{"compound": "NbOBrI", "system": "two-dimensional crystal, ε_biax = +0.75% in plane", "method": "MACE-MPA-0 (machine-learned potential)", "energy relative to the unstrained cell [meV/atom]": 1.180, "mean in-plane stress, positive in tension [N/m]": 0.681}
{"compound": "rhombohedral LuSc₃Ga₂Al₂O₁₂", "space_group": "R3, no. 146", "system": "+2.4% uniaxial deformation along [0001]", "method": "DFT-PBE", "energy relative to the unstrained cell [meV/atom]": 3.635, "uniaxial stress, positive in tension [GPa]": 4.574}
{"compound": "TiCoSi", "space_group": "P-62m", "system": "-3% uniaxial strain along [1-100]", "method": "MACE-MPA-0 (machine-learned potential)", "energy relative to the unstrained cell [meV/atom]": 6.191, "uniaxial stress, positive in tension [GPa]": -5.224}
{"compound": "monoclinic ordered MgSe₀.₂₅Te₀.₇₅", "space_group": "Cm, no. 8", "system": "ε_biax = +1.5% in the (001) plane", "method": "PET-OMAD-S (machine-learned potential)", "energy relative to the unstrained cell [meV/atom]": 2.038, "mean in-plane stress, positive in tension [GPa]": 0.677}
{"compound": "ordered Hf₀.₈Ti₀.₂Se₂", "system": "two-dimensional crystal, ε_biax = +2% in plane", "method": "DFT-r2SCAN", "energy relative to the unstrained cell [meV/atom]": 8.425, "mean in-plane stress, positive in tension [N/m]": 1.678}
{"compound": "cubic BaTiO3", "space_group": "Pm-3m", "system": "-2% uniaxial strain along [001]", "method": "DFT (LDA)", "energy relative to the unstrained cell [meV/atom]": 4.811, "uniaxial stress, positive in tension [GPa]": -6.206}
{"compound": "orthorhombic FePtPdNi", "space_group": "Pmmm, no. 47", "system": "ε_biax = +0.75% in the (010) plane", "method": "EAM (force field)", "energy relative to the unstrained cell [meV/atom]": 0.762, "mean in-plane stress, positive in tension [GPa]": 1.249}
{"compound": "Ga5InN6", "space_group": "P3m1", "system": "-1% biaxial strain in the (0001) plane", "method": "GFN1-xTB (tight binding)", "energy relative to the unstrained cell [meV/atom]": 1.699, "mean in-plane stress, positive in tension [GPa]": -2.042}
{"compound": "perovskite Ti₃AlN", "system": "-3% uniaxial deformation along [110]", "method": "DFT-PBE", "energy relative to the unstrained cell [meV/atom]": 5.115, "uniaxial stress, positive in tension [GPa]": -4.693}
{"compound": "cubic perovskite cesium lead bromide", "system": "+3.6% shear deformation between [110] and [001]", "method": "PBE+D3", "energy relative to the unstrained cell [meV/atom]": 1.139, "shear stress [GPa]": 0.243}
{"compound": "monoclinic GaAl₅As₆", "space_group": "Cm, no. 8", "system": "-2% uniaxial deformation along [100]", "method": "DFT-PBE", "energy relative to the unstrained cell [meV/atom]": 3.011, "uniaxial stress, positive in tension [GPa]": -2.008}
{"compound": "monoclinic ordered HfSnS₃.₅Se₀.₅", "space_group": "Cm, no. 8", "system": "+3% uniaxial deformation along [001]", "method": "DFT-r2SCAN", "energy relative to the unstrained cell [meV/atom]": 4.188, "uniaxial stress, positive in tension [GPa]": 1.895}
{"compound": "rhombohedral ordered CdSe₀.₅Te₀.₅", "space_group": "R3m, no. 160", "system": "ε_biax = -3% in the (0001) plane", "method": "DFT-PBE", "energy relative to the unstrained cell [meV/atom]": 14.41, "mean in-plane stress, positive in tension [GPa]": -2.248}
{"compound": "orthorhombic ordered Si₁.₅Ge₀.₅C", "space_group": "Imm2, no. 44", "system": "(001) plane strained biaxially by -4.5%, remaining dimensions unchanged", "method": "DFT-PBEsol", "remark": "doubtful", "energy relative to the unstrained cell [meV/atom]": 66.96}
{"compound": "tetragonal ordered GaP₀.₇₅As₀.₂₅", "space_group": "P4̄m2, no. 115", "system": "ε_biax = -2.4% in the (001) plane", "method": "GFN1-xTB (tight binding)", "energy relative to the unstrained cell [meV/atom]": 8.826, "mean in-plane stress, positive in tension [GPa]": -2.658}
{"compound": "orthorhombic PbSnSTe", "space_group": "Pmm2, no. 25", "system": "ε_biax = -3% in the (001) plane", "method": "MACE-MPA-0 (machine-learned potential)", "energy relative to the unstrained cell [meV/atom]": 11.70, "mean in-plane stress, positive in tension [GPa]": -1.933}
{"compound": "tetragonal GdLaAg₄Sn₄", "space_group": "P4mm, no. 99", "system": "ε_biax = +1% in the (110) plane", "method": "SevenNet-0 (machine-learned potential)", "energy relative to the unstrained cell [meV/atom]": 1.073, "mean in-plane stress, positive in tension [GPa]": 0.704}
{"compound": "orthorhombic HfSnO₄", "space_group": "Pmma, no. 51", "system": "(100) plane strained biaxially by -4.5%, remaining dimensions unchanged", "method": "PET-MAD-S 1.6 (machine-learned potential)", "energy relative to the unstrained cell [meV/atom]": 79.30, "mean in-plane stress, positive in tension [GPa]": -15.11}
{"compound": "orthorhombic Ba₂Sn", "space_group": "Pnma, no. 62", "system": "+3% uniaxial deformation along [001]", "method": "MACE-MPA-0 (machine-learned potential)", "energy relative to the unstrained cell [meV/atom]": 2.765, "uniaxial stress, positive in tension [GPa]": 0.669}
{"compound": "monoclinic TiNbN₂", "space_group": "C2/m, no. 12", "system": "(001) plane strained biaxially by -3%, remaining dimensions unchanged", "method": "MACE-MPA-0 (machine-learned potential)", "energy relative to the unstrained cell [meV/atom]": 40.79, "mean in-plane stress, positive in tension [GPa]": -22.91}
{"compound": "tetragonal ordered Hf₀.₅Zr₀.₂₅Ti₀.₂₅O₂", "space_group": "I4̄, no. 82", "system": "ε_biax = +1.2% in the (100) plane", "method": "CHGNet 0.3.0+D3(BJ) (machine-learned potential)", "energy relative to the unstrained cell [meV/atom]": 0.137, "mean in-plane stress, positive in tension [GPa]": 1.740}
{"compound": "aluminum nitride", "system": "two-dimensional crystal, uniaxial strain εxx = +1.6%, x ∥ shortest lattice vector", "method": "PET-OMAD-S (machine-learned potential)", "energy relative to the unstrained cell [meV/atom]": 3.347, "uniaxial stress, positive in tension [N/m]": 1.616}
{"compound": "monoclinic BiSbSeTe₂", "space_group": "C2/m, no. 12", "system": "(100) plane strained biaxially by +3%, remaining dimensions unchanged", "method": "PBE+D3(BJ)", "energy relative to the unstrained cell [meV/atom]": 15.49, "mean in-plane stress, positive in tension [GPa]": 2.671}
{"compound": "monoclinic Al₁₂Sb₃PAs₈", "space_group": "Cm, no. 8", "system": "ε_biax = +1% in the (001) plane", "method": "DFT-PBE", "energy relative to the unstrained cell [meV/atom]": 1.735, "mean in-plane stress, positive in tension [GPa]": 1.136}